Formula, Symmetry, Case, Functional, Remark, Smallest-magnitude principal value of the ²⁹Si hyperfine tensor [MHz], ²⁹Si principal hyperfine coupling constant (intermediate in magnitude) [MHz], ²⁹Si principal hyperfine coupling constant of largest magnitude [MHz]
4H-SiC, P63mc, "C on Si's site next to interstitial H, 4H polytype, charge 0, spin 1/2, on the hexagonal site of Si, about Cs symmetry, nucleus: Si with 4 C at 1.88 to 1.90 Å, 2.62 Å from the atom with the most spin, mean of 2 alike", HSE06, the isotropic part lacks core polarization, -57.1, -58.6, -68.3
alpha-quartz SiO2, No. 154, "beryllium on the silicon site, charge -1, spin 1/2, about C1 symmetry, nucleus: Si with 4 O at 1.61 to 1.62 Å, 1.61 Å from the atom with the most spin", HSE06, the isotropic part lacks core polarization, 19.8, 20.0, 22.7
β-Si3N4, -, "nitrogen self-interstitial, charge -2, spin 1/2, about C1 symmetry, nucleus: Si with 4 N at 1.70 to 1.76 Å, 2.89 Å from the atom with the most spin", HSE06, this charge is never the stable one; the isotropic part lacks core polarization, 4.77, 6.11, 6.81
diamond cubic Si, No. 227, "hydrogen–gold complex (H(i)–Au(Si)), charge -1, spin 1/2, about C1 symmetry, nucleus: Si with 3 Si at 2.32 to 2.35 Å, 1 Au at 2.45 Å and 1 H at 2.62 Å, with the most spin", HSE06, the isotropic part lacks core polarization, -83.0, -84.2, -165
corundum (Al2O3), -, "hydrogen–silicon complex (H(i)–Si(Al)), charge +1, spin 1/2, about C1 symmetry, nucleus: Si with 6 O at 1.76 to 1.88 Å, part of the defect, 3.61 Å from the atom with the most spin", HSE06, this charge is never the stable one; the isotropic part lacks core polarization, -7.95, -8.13, -10.2
zinc-blende Si0.5Ge0.5, No. 216, "vacancy–phosphorus complex (V(Si)–P(Ge)), an ordered alloy, charge -1, spin 1, about C3v symmetry, nucleus: Si with 4 Ge at 2.40 to 2.43 Å, 2.43 Å from the atom with the most spin, mean of 6 alike", HSE06, the ground state is unsure; the isotropic part lacks core polarization, -13.0, -14.0, -23.2
HfSiO4, No. 141, "hydrogen–vacancy complex (H(i)–V(O)), charge 0, spin 1/2, about Cs symmetry, nucleus: Si with 1 H at 1.47 Å and 3 O at 1.62 Å, 3.18 Å from the atom with the most spin", HSE06, this charge is never the stable one; the isotropic part lacks core polarization, -319, -319, -349